r2SCAN gives Sc4PdNi2Cu (#166) (sheared by +4.5% between the [0001] and [1-100] axes) (remark: without LO-TO splitting) a highest zone-center phonon of 274 cm⁻¹.